Q: What does DFT-PBEsol give for ZnRuPtZr (F4̄3m, #216)?
A: The formation energy is -0.62 eV/atom.

Q: What does MS-B86bl give for Hf₂MgC (P6₃/mmc, #194)?
A: The calculated band gap is 0.00 eV.